Simulation summary

Crystal, Case, Method, Remark, Result
low-density non-crystalline InGaZnO₄ (mass density 5.53 g/cm³), "O atom (neighbours Ga at 1.86 Å (which has 5 O), Zn at 2.08 Å (5 O), In at 2.25 Å (5 O); 3.36 Å from the defect) at an O vacancy holding one H (charge -1; as H on metal; the missing O was bonded to 3 In and 1 Ga; nearest metals Zn at 1.4 Å, In at 1.8 Å, In at 2.3 Å, Ga at 3.0 Å and Ga at 3.5 Å)", LAK on r²SCAN geometries, "such values missed their lab check; a learned potential made the glass; metals trap two of the electrons, and in HSE06 such forms are almost never as stable as charge +1; includes a lasting rearrangement of the glass", C_Q(¹⁷O) 4.88 MHz; electric-field-gradient (EFG) asymmetry η 0.80
amorphous In-Ga-Zn oxide (In:Ga:Zn = 2:1:3), "O atom (of a hydroxyl; neighbours Zn at 2.16 Å (which has 6 O), In at 2.19 Å (5 O), Zn at 2.28 Å (5 O); H at 0.974 Å; 0.97 Å from the defect) at interstitial H (charge -1; as a hydroxyl; nearest metals Zn at 2.5 Å, Zn at 2.5 Å, Zn at 2.6 Å, In at 2.7 Å and In at 2.7 Å)", HSE06 on r²SCAN geometries, "such values missed their lab check; a learned potential made the glass; metals trap two of the electrons, and in HSE06 such forms are almost never as stable as charge +1; includes a lasting rearrangement of the glass", C_Q(¹⁷O) -5.85 MHz; electric-field-gradient (EFG) asymmetry η 0.60
amorphous Ga-Zn mixed oxide with a molar Ga-to-Zn ratio of 1:2, "O atom (bonded to 1 Ga and 3 Zn; 3.26 Å from the defect) at interstitial H (charge +1; as a hydroxyl; nearest metals Zn at 2.5 Å, Zn at 2.7 Å, Zn at 2.8 Å, Ga at 2.8 Å and Ga at 3.1 Å)", r²SCAN, such values missed their lab check; a learned potential made the glass; includes a lasting rearrangement of the glass, C_Q(¹⁷O) -2.23 MHz; electric-field-gradient (EFG) asymmetry η 0.32
amorphous Ga-Zn oxide (Ga:Zn = 1:1), "O atom (bonded to 1 Ga and 2 Zn at 1.83 to 1.96 Å), defect-free, quenched sample 2", r²SCAN, such values missed their lab check; a learned potential made the glass, C_Q(¹⁷O) 5.49 MHz; electric-field-gradient (EFG) asymmetry η 0.54
amorphous Ga-Zn mixed oxide with a molar Ga-to-Zn ratio of 2:1, "O atom (bonded to 2 Ga and 2 Zn; 3.50 Å from the defect) at an O vacancy (charge +2; the missing O was bonded to 3 Ga; nearest metals Ga at 2.4 Å, Ga at 2.5 Å, Ga at 2.6 Å, Ga at 2.8 Å and Zn at 3.0 Å)", r²SCAN, such values missed their lab check; a learned potential made the glass; includes a lasting rearrangement of the glass, C_Q(¹⁷O) -3.15 MHz; electric-field-gradient (EFG) asymmetry η 0.28
amorphous In-Ga mixed oxide with a molar In-to-Ga ratio of 1:2, "O atom (bonded to 1 In and 2 Ga at 1.86 to 2.09 Å), pristine structure from quench run 2", r²SCAN with semicore states, such values missed their lab check; a learned potential made the glass, C_Q(¹⁷O) 5.88 MHz
amorphous In-Ga mixed oxide with a molar In-to-Ga ratio of 1:1, "O atom (bonded to 3 Ga; 3.55 Å from the defect) at interstitial H (charge -1; as a hydroxyl; nearest metals In at 2.6 Å, In at 2.7 Å, Ga at 2.8 Å, In at 2.8 Å and In at 3.0 Å)", r²SCAN, "such values missed their lab check; a learned potential made the glass; the structure isn't a minimum in HSE06; metals trap two of the electrons, and in HSE06 such forms are almost never as stable as charge +1; includes a lasting rearrangement of the glass", C_Q(¹⁷O) 6.33 MHz; electric-field-gradient (EFG) asymmetry η 0.46
amorphous In-Ga-Zn oxide (In:Ga:Zn = 2:3:1), "O atom (bonded to 1 In, 1 Ga and 2 Zn at 1.88 to 2.28 Å), defect-free, quenched sample 1", HSE06 on r²SCAN geometries, such values missed their lab check; a learned potential made the glass, C_Q(¹⁷O) 4.41 MHz
amorphous In-Ga-Zn-O (In:Ga:Zn = 4:2:3), "O atom (bonded to 1 In and 2 Zn; to 1 In and 3 Zn without the defect; 1.78 Å from the defect) at interstitial H (charge -1; as a hydroxyl; nearest metals In at 2.3 Å, Zn at 2.5 Å, In at 2.6 Å, Zn at 2.8 Å and In at 2.9 Å)", HSE06 on r²SCAN geometries, "such values missed their lab check; a learned potential made the glass; metals trap two of the electrons, and in HSE06 such forms are almost never as stable as charge +1; includes a lasting rearrangement of the glass", C_Q(¹⁷O) 3.86 MHz
amorphous In-Ga-Zn oxide (In:Ga:Zn = 2:1:1), "O atom (bonded to 2 In and 1 Ga; to 2 In, 1 Ga and 1 Zn without the defect; 2.70 Å from the defect) at an O vacancy holding two H (charge 0; as two H on metals; the missing O was bonded to 2 Ga and 1 Zn; nearest metals Ga at 1.9 Å, Zn at 1.9 Å, Ga at 2.2 Å, Ga at 2.8 Å and In at 3.6 Å)", r²SCAN, such values missed their lab check; a learned potential made the glass; includes a lasting rearrangement of the glass, C_Q(¹⁷O) 4.91 MHz; electric-field-gradient (EFG) asymmetry η 0.42
amorphous In-Zn mixed oxide with a molar In-to-Zn ratio of 1:1, "O atom (bonded to 2 In and 1 Zn at 2.04 to 2.11 Å), pristine structure from quench run 3", HSE06 on r²SCAN geometries, such values missed their lab check; a learned potential made the glass, C_Q(¹⁷O) 3.86 MHz
amorphous In-Ga mixed oxide with a molar In-to-Ga ratio of 2:1, "O atom (bonded to 3 In at 2.10 to 2.12 Å), pristine structure from quench run 1", r²SCAN, such values missed their lab check; a learned potential made the glass, C_Q(¹⁷O) 4.34 MHz; electric-field-gradient (EFG) asymmetry η 0.30
amorphous In-Zn mixed oxide with a molar In-to-Zn ratio of 1:3, "O atom (bonded to 4 Zn at 1.89 to 2.05 Å), pristine structure from quench run 2", r²SCAN, such values missed their lab check; a learned potential made the glass, C_Q(¹⁷O) 3.33 MHz; electric-field-gradient (EFG) asymmetry η 0.25
amorphous Ga-Zn mixed oxide with a molar Ga-to-Zn ratio of 5:1, "O atom (bonded to 2 Ga and 1 Zn; 3.04 Å from the defect) at an O vacancy holding two H (charge +2; as one H on metal and a hydroxyl; the missing O was bonded to 3 Ga; nearest metals Ga at 1.8 Å, Ga at 1.9 Å, Ga at 2.2 Å, Ga at 3.4 Å and Ga at 3.7 Å)", r²SCAN, such values missed their lab check; a learned potential made the glass, C_Q(¹⁷O) 4.46 MHz; electric-field-gradient (EFG) asymmetry η 0.45
amorphous In-Ga-Zn-O (In:Ga:Zn = 4:1:1), "O atom (bonded to 3 In and 1 Ga; to 2 In and 1 Ga without the defect; 3.10 Å from the defect) at an O vacancy holding one H (charge +1; as H on metal; the missing O was bonded to 4 In; nearest metals In at 2.0 Å, In at 2.1 Å, In at 2.2 Å, In at 2.8 Å and In at 3.7 Å)", LAK on r²SCAN geometries, such values missed their lab check; a learned potential made the glass, C_Q(¹⁷O) 2.59 MHz
amorphous In-Ga-Zn-O (In:Ga:Zn = 5:1:3), "O atom (bonded to 3 In and 1 Zn at 2.08 to 2.23 Å), pristine structure from quench run 1", r²SCAN with semicore states, such values missed their lab check; a learned potential made the glass, C_Q(¹⁷O) -3.67 MHz
amorphous In-Ga-Zn-O (In:Ga:Zn = 1:4:1), "O atom (bonded to 1 In and 2 Ga; 2.84 Å from the defect) at an O vacancy (charge 0; the missing O was bonded to 1 In and 2 Ga; nearest metals Ga at 1.6 Å, Ga at 1.7 Å, In at 2.0 Å, Ga at 3.0 Å and Ga at 3.3 Å)", HSE06 on r²SCAN geometries, such values missed their lab check; a learned potential made the glass, C_Q(¹⁷O) 5.65 MHz
amorphous In-Zn mixed oxide with a molar In-to-Zn ratio of 1:5, "O atom (bonded to 1 In and 3 Zn at 1.96 to 2.09 Å), pristine structure from quench run 1", r²SCAN with semicore states, such values missed their lab check; a learned potential made the glass, C_Q(¹⁷O) -1.94 MHz
amorphous-phase In₂O₃, "O atom (bonded to 4 In at 2.07 to 2.21 Å), pristine structure from quench run 3", r²SCAN with semicore states, "such values missed their lab check; a learned potential made the glass; the sign means little, as η is near 1", C_Q(¹⁷O) 2.75 MHz
amorphous In-Ga-Zn-O (In:Ga:Zn = 1:3:2), "O atom (bonded to 3 Ga and 1 Zn; 2.87 Å from the defect) at an O vacancy (charge 0; the missing O was bonded to 1 In, 1 Ga and 1 Zn; nearest metals Ga at 1.4 Å, Zn at 1.6 Å, In at 2.4 Å, Ga at 3.1 Å and In at 3.4 Å)", r²SCAN, such values missed their lab check; a learned potential made the glass, C_Q(¹⁷O) 3.77 MHz; electric-field-gradient (EFG) asymmetry η 0.27
amorphous In-Ga-Zn-O (In:Ga:Zn = 1:1:2), "O atom (bonded to 2 In and 2 Zn; 2.85 Å from the defect) at interstitial H (charge -1; as a hydroxyl; nearest metals Zn at 2.5 Å, Zn at 2.6 Å, Ga at 2.9 Å, In at 3.4 Å and Ga at 3.5 Å)", LAK on r²SCAN geometries, "such values missed their lab check; a learned potential made the glass; metals trap two of the electrons, and in HSE06 such forms are almost never as stable as charge +1", C_Q(¹⁷O) 1.58 MHz
amorphous In-Ga-Zn-O (In:Ga:Zn = 2:1:2), "O atom (bonded to 2 In, 1 Ga and 1 Zn at 1.88 to 2.23 Å), pristine structure from quench run 1", LAK on r²SCAN geometries, "such values missed their lab check; a learned potential made the glass; the sign means little, as η is near 1", C_Q(¹⁷O) -2.76 MHz
amorphous In-Ga mixed oxide with a molar In-to-Ga ratio of 1:5, "O atom (bonded to 1 In and 2 Ga at 1.82 to 2.22 Å), pristine structure from quench run 2", r²SCAN, such values missed their lab check; a learned potential made the glass, C_Q(¹⁷O) 5.17 MHz; electric-field-gradient (EFG) asymmetry η 0.27
amorphous In-Ga-Zn-O (In:Ga:Zn = 1:3:6), "O atom (bonded to 2 Ga and 2 Zn at 1.88 to 2.19 Å), pristine structure from quench run 3", r²SCAN with semicore states, such values missed their lab check; a learned potential made the glass, C_Q(¹⁷O) 1.89 MHz